Simulation summary

crystal; symmetry; case; functional; specific surface energy [J/m2]
Co3Cu2; Immm; (001) surface, 19.0 Å film; PBE; 1.68